Simulation summary

We ran HSE06-D3(BJ)//r2SCAN+rVV10 on the etch step (*NH)(*O)2SiF + HF(g) + HF(g) → (*NH)(*O)SiF2 + *OH + HF(g) (HF breaking the Si-O back bond, with a second HF as the proton's relay; NH in place of one of the site's O neighbours) on α-cristobalite SiO2(101) with 4.9 single silanols per nm² (1.63 nm² cell) (remark: not checked against measurements) and found that its energy of co-adsorption of both molecules prior to reaction (exothermic negative) is -1.20 eV, its relative energy of the separated products (separated reactants = 0) is 0.23 eV, its ΔE on going from isolated reactants to isolated products at the preferred site among those tested is -0.28 eV and its reaction energy ΔE<sub>r</sub> (free reactants to adsorbed products, desorption excluded) is -0.24 eV.